Simulation summary

- Al4GeS7 [Pmn21]: r2SCAN meta-GGA ΔH_f -1.03 eV/atom